First-principles data

crystal & system & method & remark & hop distance over the barrier [Å] & maximum net host-atom displacement Δr$_{max}$ for the jump [Å] & diffusion barrier of that individual hop from its less stable site, with coarser settings [eV] & ΔE‡ for that one hop from the deeper to the shallower site (coarser settings) [eV] \\
\hline
amorphous SiO2 of ordinary density, built by bond switching & one CO2 molecule, at one cell's bottleneck, in a ring of 8 Si and 8 O atoms, centred 2.42 Å from the nearest atom of the undisturbed glass, closest contact O to O 2.63 Å & r2SCAN+rVV10 & the glass is a bond-switching model & 2.2 & 0.1 & 0.18 & 0.40 \\
hybrid organosilica glass (SiCOH) with CH$_2$ substituted for one in four bridging oxygens (simulation cell Si$_{32}$C$_{16}$O$_{48}$H$_{32}$) & one HF molecule, at one cell's bottleneck, in a ring of 7 Si and 7 O atoms, centred 2.42 Å from the nearest atom of the undisturbed glass, closest contact H to O 1.59 Å & r2SCAN+rVV10 & the glass is a bond-switching model & 3.6 & 0.2 & 0.15 & 0.19 \\